Relaxed structures from a DFT study of AlH(CH3)2 adsorbed on Al/Ni-terminated NiAl(110) precovered with 22.4 Ni per nm²

They can include metastable forms and reference structures, such as a clean host or a free molecule. Learned potentials proposed many of the starting structures, and made any amorphous part.

A slab (Al33C2H7Ni53), relaxed in rev-vdW-DF2 with the first 32 atoms held:
95
Lattice="9.9787 0 0 -3.3262 9.408 0 0 0 25" pbc="T T F"
Ni 0 0 6
Al 2.495 0 6
Ni 4.989 0 6
Al 7.484 0 6
Al -0.832 2.352 6
Ni 1.663 2.352 6
Al 4.158 2.352 6
Ni 6.652 2.352 6
Ni -1.663 4.704 6
Al 0.832 4.704 6
Ni 3.326 4.704 6
Al 5.821 4.704 6
Al -2.495 7.056 6
Ni 0 7.056 6
Al 2.495 7.056 6
Ni 4.989 7.056 6
Al 0.832 1.176 8.037
Ni 3.326 1.176 8.037
Al 5.821 1.176 8.037
Ni 8.316 1.176 8.037
Ni 0 3.528 8.037
Al 2.495 3.528 8.037
Ni 4.989 3.528 8.037
Al 7.484 3.528 8.037
Al -0.832 5.88 8.037
Ni 1.663 5.88 8.037
Al 4.158 5.88 8.037
Ni 6.653 5.88 8.037
Ni -1.663 8.232 8.037
Al 0.832 8.232 8.037
Ni 3.326 8.232 8.037
Al 5.821 8.232 8.037
Ni 0.007 0.003 9.964
Ni 6.646 2.349 9.992
Al 4.152 2.402 10.006
Al 5.776 4.679 9.982
Al -2.44 7.077 10.04
Al 7.498 0.029 10.067
Al 9.127 2.326 10.072
Ni 1.672 2.396 10.072
Ni -1.631 4.719 10.084
Al 0.846 4.726 10.122
Al 2.479 7.038 10.094
Ni 4.956 7.028 10.055
Al -0.835 9.362 10.051
Ni 1.644 9.385 10.083
Ni 0.009 7.054 10.216
Ni 3.312 4.732 10.264
Ni 3.317 1.244 11.849
Ni 6.597 5.837 11.796
Al 5.855 8.225 11.921
Al 0.848 1.16 11.958
Al 5.812 1.217 12.002
Ni -0.038 3.487 12.003
Al 7.457 3.493 11.994
Ni 4.987 3.557 12.011
Ni 3.309 8.272 11.959
Ni 1.675 5.913 12.152
Ni -1.601 8.193 12.185
Al -0.956 5.789 12.367
Al 0.853 8.388 12.382
Ni 8.29 1.148 12.487
Al 2.485 3.536 12.466
Al 4.251 5.951 12.621
Ni -3.217 9.309 13.826
Ni 6.462 2.478 13.949
Ni 6.55 4.774 13.923
Ni 6.77 6.999 13.86
Ni 2.265 0.68 13.959
Ni 4.311 1.666 13.978
Ni 4.691 8.219 13.956
Ni 6.218 0.243 14.127
Ni 0.398 2.159 14.052
Ni 8.508 3.433 14.116
Ni 0.579 4.51 14.118
Ni 0.31 6.81 14.099
Ni 2.513 7.417 14.098
Ni 4.514 3.912 14.343
Ni 2.693 5.241 14.38
Ni 2.431 2.941 14.773
Ni -1.487 5.649 14.851
Ni 0.78 8.918 14.867
Ni 8.337 1.083 14.959
Ni -1.506 8.055 15.079
Ni 4.843 6.169 15.162
Al 6.089 8.286 16.008
H -2.094 8.126 16.5
H 8.481 1.623 16.677
C 8.831 0.592 17.001
H 5.015 5.659 16.966
C 5.269 6.741 17.146
H -0.217 0.838 17.538
H 8.059 0.26 17.711
H 4.433 7.171 17.717
H 6.158 6.656 17.797

A slab (Al33C2H7Ni53, net moment 6.6 μB), relaxed in rev-vdW-DF2 with the first 32 atoms held:
95
Lattice="9.9787 0 0 -3.3262 9.408 0 0 0 25" pbc="T T F"
Ni 0 0 6
Al 2.495 0 6
Ni 4.989 0 6
Al 7.484 0 6
Al -0.832 2.352 6
Ni 1.663 2.352 6
Al 4.158 2.352 6
Ni 6.652 2.352 6
Ni -1.663 4.704 6
Al 0.832 4.704 6
Ni 3.326 4.704 6
Al 5.821 4.704 6
Al -2.495 7.056 6
Ni 0 7.056 6
Al 2.495 7.056 6
Ni 4.989 7.056 6
Al 0.832 1.176 8.037
Ni 3.326 1.176 8.037
Al 5.821 1.176 8.037
Ni 8.316 1.176 8.037
Ni 0 3.528 8.037
Al 2.495 3.528 8.037
Ni 4.989 3.528 8.037
Al 7.484 3.528 8.037
Al -0.832 5.88 8.037
Ni 1.663 5.88 8.037
Al 4.158 5.88 8.037
Ni 6.653 5.88 8.037
Ni -1.663 8.232 8.037
Al 0.832 8.232 8.037
Ni 3.326 8.232 8.037
Al 5.821 8.232 8.037
Ni 6.66 2.331 9.985
Al 5.756 4.655 10.048
Al -2.476 7.042 10.03
Ni 4.971 7.048 10.025
Al 2.46 7.089 10.041
Ni -3.296 9.389 10.033
Al 2.526 0.016 10.088
Ni 5.003 0.032 10.1
Al 7.521 0.021 10.088
Al 9.142 2.302 10.082
Ni 1.671 2.394 10.079
Al 4.173 2.423 10.062
Al 0.778 4.726 10.077
Ni 3.268 4.738 10.062
Ni 8.294 4.678 10.082
Ni -0.022 7.084 10.134
Ni 6.584 5.838 11.871
Al 0.919 1.118 12.035
Ni 3.35 1.403 11.992
Ni -0.028 3.434 12.023
Al 7.431 3.458 12.013
Ni 1.529 6.031 12.008
Ni -1.649 8.13 12.046
Ni 3.304 8.247 11.989
Al 5.826 8.19 12.023
Al 5.878 1.202 12.058
Al 4.131 5.929 12.071
Al 2.389 3.718 12.158
Al 0.846 8.485 12.33
Ni 8.387 1.16 12.432
Ni 4.915 3.552 12.353
Al -0.983 5.671 12.368
Ni 4.642 7.43 13.945
Ni -3.226 9.233 13.901
Ni 2.429 0.292 13.962
Ni 6.694 2.306 14.009
Ni 6.67 4.671 13.987
Ni 0.883 4.755 14.038
Ni 7.117 6.941 13.968
Ni -0.187 7.157 13.955
Ni 4.566 1.357 14.092
Ni 0.6 2.145 14.102
Ni 8.724 3.461 14.103
Ni 3.377 5.121 14.101
Ni 2.216 7.132 14.054
Ni 3.163 9.333 14.148
Ni 2.768 2.803 14.229
Ni 8.453 1.037 15.012
Ni 4.891 3.557 14.951
Ni -1.371 5.544 15.099
Ni 0.957 8.765 15.169
Ni 5.418 5.892 15.526
Ni -1.582 8.099 15.608
Al 5.982 8.303 16.021
H -2.406 8.285 16.916
C 8.613 0.777 16.989
H 9.021 1.801 17.055
H 4.564 5.912 17.166
C 4.926 6.978 17.244
H 7.577 0.75 17.358
H 3.997 7.544 17.414
H 9.242 0.219 17.718
H 5.556 6.99 18.15

A slab (Al33C2H7Ni53, net moment 6 μB), relaxed in rev-vdW-DF2 with the first 32 atoms held:
95
Lattice="9.9787 0 0 -3.3262 9.408 0 0 0 25" pbc="T T F"
Ni 0 0 6
Al 2.495 0 6
Ni 4.989 0 6
Al 7.484 0 6
Al -0.832 2.352 6
Ni 1.663 2.352 6
Al 4.158 2.352 6
Ni 6.652 2.352 6
Ni -1.663 4.704 6
Al 0.832 4.704 6
Ni 3.326 4.704 6
Al 5.821 4.704 6
Al -2.495 7.056 6
Ni 0 7.056 6
Al 2.495 7.056 6
Ni 4.989 7.056 6
Al 0.832 1.176 8.037
Ni 3.326 1.176 8.037
Al 5.821 1.176 8.037
Ni 8.316 1.176 8.037
Ni 0 3.528 8.037
Al 2.495 3.528 8.037
Ni 4.989 3.528 8.037
Al 7.484 3.528 8.037
Al -0.832 5.88 8.037
Ni 1.663 5.88 8.037
Al 4.158 5.88 8.037
Ni 6.653 5.88 8.037
Ni -1.663 8.232 8.037
Al 0.832 8.232 8.037
Ni 3.326 8.232 8.037
Al 5.821 8.232 8.037
Al 4.11 2.326 10.023
Ni 6.628 2.336 10.046
Al 0.863 4.737 10.018
Al 5.839 4.715 9.974
Al -2.462 7.085 10.044
Al -0.854 9.405 9.989
Ni -0.004 0.037 10.103
Al 7.483 0.007 10.092
Ni 1.588 2.329 10.119
Ni -1.636 4.704 10.061
Ni 3.346 4.715 10.085
Al 2.506 7.045 10.061
Ni 4.993 7.043 10.085
Ni 0.046 7.114 10.122
Ni 1.642 9.368 10.079
Al 9.102 2.316 10.152
Ni 4.994 3.598 11.842
Ni 3.208 1.063 11.928
Ni -0.001 3.705 11.94
Ni 6.697 5.8 11.908
Ni 1.764 5.829 12.028
Ni 3.277 8.2 11.997
Ni -1.635 8.396 12.008
Al 5.695 1.205 12.063
Al 2.536 3.448 12.123
Al 7.467 3.487 12.115
Al -0.812 6.003 12.101
Al 5.891 8.176 12.059
Ni 8.121 0.955 12.334
Al 4.26 5.93 12.393
Al 0.737 1.346 12.479
Al 0.821 8.221 12.663
Ni 4.245 2.26 13.753
Ni 8.936 2.671 13.885
Ni 5.77 4.491 13.9
Ni 8.211 4.933 13.954
Ni 6.619 2.308 14.11
Ni 1.066 3.605 14.073
Ni 3.236 4.522 14.147
Ni 0.565 5.881 14.127
Ni 6.542 6.691 14.088
Ni 2.65 6.917 14.083
Ni -1.213 7.385 14.142
Ni 4.652 8.107 14.071
Ni -3.061 8.982 14.078
Ni 2.639 9.399 14.089
Ni 2.559 0.404 14.214
Ni 8.234 0.768 14.943
Ni 0.539 1.573 15.151
Ni 4.593 6.044 15.21
Ni 0.853 8.119 15.169
Ni 2.668 2.54 15.447
H 1.99 1.107 15.837
Al 4.697 1.05 15.843
Ni 4.82 3.46 15.78
H 0.632 7.797 17.043
C 1.017 8.845 17.138
C 5.414 2.409 17.405
H 6.272 1.724 17.534
H 5.879 3.423 17.477
H 1.958 8.766 17.704
H 0.25 9.354 17.746
H 4.719 2.296 18.249

A slab (Al33C2H7Ni53, net moment 6.6 μB), relaxed in rev-vdW-DF2 with the first 32 atoms held:
95
Lattice="9.9787 0 0 -3.3262 9.408 0 0 0 25" pbc="T T F"
Ni 0 0 6
Al 2.495 0 6
Ni 4.989 0 6
Al 7.484 0 6
Al -0.832 2.352 6
Ni 1.663 2.352 6
Al 4.158 2.352 6
Ni 6.652 2.352 6
Ni -1.663 4.704 6
Al 0.832 4.704 6
Ni 3.326 4.704 6
Al 5.821 4.704 6
Al -2.495 7.056 6
Ni 0 7.056 6
Al 2.495 7.056 6
Ni 4.989 7.056 6
Al 0.832 1.176 8.037
Ni 3.326 1.176 8.037
Al 5.821 1.176 8.037
Ni 8.316 1.176 8.037
Ni 0 3.528 8.037
Al 2.495 3.528 8.037
Ni 4.989 3.528 8.037
Al 7.484 3.528 8.037
Al -0.832 5.88 8.037
Ni 1.663 5.88 8.037
Al 4.158 5.88 8.037
Ni 6.653 5.88 8.037
Ni -1.663 8.232 8.037
Al 0.832 8.232 8.037
Ni 3.326 8.232 8.037
Al 5.821 8.232 8.037
Ni 9.959 0 9.983
Al 4.136 2.364 10.027
Ni 6.622 2.374 10.031
Al 2.535 7.034 10.041
Ni 1.66 9.386 10.028
Al 7.493 0.044 10.088
Ni 1.643 2.322 10.081
Al 9.101 2.329 10.084
Ni -1.625 4.724 10.08
Al 0.868 4.662 10.079
Ni 3.356 4.693 10.13
Al 5.825 4.739 10.085
Ni 0.053 7.018 10.07
Al -2.431 7.093 10.064
Ni 5.015 7.081 10.096
Al -0.855 9.331 10.05
Ni 3.309 1.104 11.871
Al 0.78 1.103 12.012
Al 5.776 1.169 12.02
Ni -0.084 3.468 12.027
Ni 4.888 3.511 12.034
Al 7.4 3.585 12.036
Ni 1.848 5.806 12.009
Ni 6.86 5.966 11.989
Ni 3.351 8.216 11.981
Al 0.892 8.233 12.094
Al 5.837 8.288 12.05
Al -0.618 5.846 12.161
Al 4.392 5.98 12.327
Al 2.345 3.32 12.363
Ni -1.611 8.17 12.36
Ni 8.274 1.232 12.461
Ni 6.45 2.381 13.904
Ni 3.499 4.553 13.949
Ni 9.937 0.005 14.008
Ni 2.177 0.8 13.981
Ni 4.17 1.995 13.966
Ni 6.113 4.723 13.967
Ni 0.857 4.759 14.037
Ni 2.192 9.218 13.957
Ni 0.332 2.311 14.108
Ni 8.461 3.624 14.112
Ni 2.663 6.811 14.051
Ni 6.434 7.091 14.085
Ni 0.39 7.231 14.117
Ni 4.446 8.403 14.123
Ni -1.587 5.886 14.244
Ni 8.132 1.226 14.99
Ni -1.581 8.148 14.958
Ni 2.333 2.919 15.076
Ni 4.629 6.175 15.157
Ni 3.78 0 15.47
Ni 4.822 3.568 15.652
Al 5.783 1.395 16.041
H 4.767 0.038 16.682
H 8.656 0.742 16.732
C 7.601 1.013 17.011
H 7.259 0.112 17.549
C 5.104 2.938 17.514
H 7.698 1.859 17.708
H 4.106 3.324 17.794
H 5.892 3.603 17.903
H 5.173 1.985 18.081

A slab (Al33C2H7Ni53), relaxed in rev-vdW-DF2 with the first 32 atoms held:
95
Lattice="9.9787 0 0 -3.3262 9.408 0 0 0 25" pbc="T T F"
Ni 0 0 6
Al 2.495 0 6
Ni 4.989 0 6
Al 7.484 0 6
Al -0.832 2.352 6
Ni 1.663 2.352 6
Al 4.158 2.352 6
Ni 6.652 2.352 6
Ni -1.663 4.704 6
Al 0.832 4.704 6
Ni 3.326 4.704 6
Al 5.821 4.704 6
Al -2.495 7.056 6
Ni 0 7.056 6
Al 2.495 7.056 6
Ni 4.989 7.056 6
Al 0.832 1.176 8.037
Ni 3.326 1.176 8.037
Al 5.821 1.176 8.037
Ni 8.316 1.176 8.037
Ni 0 3.528 8.037
Al 2.495 3.528 8.037
Ni 4.989 3.528 8.037
Al 7.484 3.528 8.037
Al -0.832 5.88 8.037
Ni 1.663 5.88 8.037
Al 4.158 5.88 8.037
Ni 6.653 5.88 8.037
Ni -1.663 8.232 8.037
Al 0.832 8.232 8.037
Ni 3.326 8.232 8.037
Al 5.821 8.232 8.037
Ni 6.654 2.348 10.001
Al 4.159 2.41 10.01
Al 5.782 4.684 10.004
Al -2.479 7.059 10.017
Al -0.833 9.404 10.041
Ni 6.655 9.393 10.018
Ni 4.985 0.002 10.067
Al 7.502 0.022 10.09
Al 9.14 2.32 10.088
Ni 1.667 2.409 10.087
Ni -1.645 4.707 10.08
Al 0.824 4.723 10.104
Ni 4.946 7.034 10.063
Ni -0.016 7.058 10.145
Al 2.466 7.055 10.068
Ni 3.303 4.731 10.19
Ni 6.609 5.86 11.843
Ni 3.31 1.313 11.88
Al 0.863 1.145 12.011
Al 5.818 1.208 12.024
Ni -0.002 3.48 12.041
Ni 5.001 3.547 12.033
Al 7.475 3.477 12.004
Ni -1.675 8.19 12.022
Al 5.804 8.194 12.015
Ni 3.265 8.255 11.989
Ni 1.609 5.958 12.081
Al 0.804 8.432 12.242
Al 4.203 5.904 12.336
Ni 8.322 1.154 12.443
Al 2.476 3.621 12.388
Al -0.96 5.738 12.365
Ni 6.715 4.758 13.944
Ni 7.081 7.027 13.94
Ni 6.68 9.288 13.895
Ni 2.303 0.441 13.959
Ni 4.359 1.58 14.013
Ni 6.564 2.406 13.954
Ni -0.308 7.303 13.971
Ni 4.544 7.774 13.997
Ni 6.247 0.091 14.106
Ni 0.5 2.163 14.097
Ni 8.646 3.467 14.122
Ni 0.702 4.797 14.098
Ni 2.049 7.346 14.061
Ni 3.009 5.343 14.282
Ni 4.691 3.832 14.411
Ni 2.538 2.993 14.626
Ni 8.3 1.049 14.946
Ni -1.397 5.608 15.081
Ni 0.797 8.982 15.163
Ni 5.228 6 15.298
Ni -1.675 8.211 15.646
Al 5.953 8.333 16.037
H 4.989 6.887 16.563
H 7.718 1.398 16.678
C 8.302 0.488 16.997
C -2.361 8.151 17.508
H 4.218 9.307 17.54
H 9.057 0.876 17.697
H -1.663 7.332 17.759
H -2.014 9.098 17.949
H 6.691 7.865 18.051

A slab (Al32Ni53, net moment 8.3 μB), relaxed in rev-vdW-DF2 with the first 32 atoms held:
85
Lattice="9.9787 0 0 -3.3262 9.408 0 0 0 25" pbc="T T F"
Ni 0 0 6
Al 2.495 0 6
Ni 4.989 0 6
Al 7.484 0 6
Al -0.832 2.352 6
Ni 1.663 2.352 6
Al 4.158 2.352 6
Ni 6.652 2.352 6
Ni -1.663 4.704 6
Al 0.832 4.704 6
Ni 3.326 4.704 6
Al 5.821 4.704 6
Al -2.495 7.056 6
Ni 0 7.056 6
Al 2.495 7.056 6
Ni 4.989 7.056 6
Al 0.832 1.176 8.037
Ni 3.326 1.176 8.037
Al 5.821 1.176 8.037
Ni 8.316 1.176 8.037
Ni 0 3.528 8.037
Al 2.495 3.528 8.037
Ni 4.989 3.528 8.037
Al 7.484 3.528 8.037
Al -0.832 5.88 8.037
Ni 1.663 5.88 8.037
Al 4.158 5.88 8.037
Ni 6.653 5.88 8.037
Ni -1.663 8.232 8.037
Al 0.832 8.232 8.037
Ni 3.326 8.232 8.037
Al 5.821 8.232 8.037
Ni 6.648 2.335 9.992
Al 4.161 2.414 10.029
Al 5.768 4.67 10.035
Al -2.465 7.046 10.012
Ni -3.29 9.399 10.042
Ni 4.998 0.021 10.074
Al 7.524 0.012 10.078
Al 9.133 2.298 10.067
Ni 1.654 2.352 10.061
Al 0.8 4.719 10.089
Ni 8.312 4.679 10.069
Ni 3.308 4.766 10.107
Ni 4.967 7.036 10.086
Ni 0.012 7.059 10.132
Al 2.485 7.084 10.085
Al -0.804 9.391 10.08
Ni 3.355 1.339 11.948
Ni 6.631 5.845 11.854
Al 5.851 1.201 12.027
Ni -0.067 3.397 12.014
Al 7.421 3.478 12.005
Ni -1.612 8.063 12.046
Al 5.907 8.209 12.032
Ni 3.387 8.269 12.022
Al 0.942 1.099 12.093
Al 2.391 3.635 12.054
Ni 1.593 6 12.078
Ni 4.928 3.55 12.157
Ni 8.367 1.14 12.265
Al -0.945 5.698 12.318
Al 4.204 5.962 12.339
Al 0.903 8.416 12.273
Ni 2.531 0.087 13.891
Ni 6.545 2.361 13.979
Ni 0.628 4.633 14.008
Ni 6.585 4.687 13.981
Ni 2.88 4.886 14.016
Ni 0.113 7.017 13.966
Ni 6.925 6.96 13.993
Ni -3.093 9.252 14.025
Ni 6.33 0.043 14.137
Ni 4.47 1.339 14.08
Ni 0.421 2.139 14.139
Ni 2.578 2.578 14.107
Ni 8.573 3.438 14.112
Ni 2.537 7.157 14.096
Ni 4.831 8.14 14.12
Ni 4.657 3.59 14.683
Ni 4.78 5.968 14.736
Ni 8.364 1.083 14.752
Ni -1.413 5.591 14.937
Ni 1.019 8.71 15.193
Ni -1.471 7.939 15.461
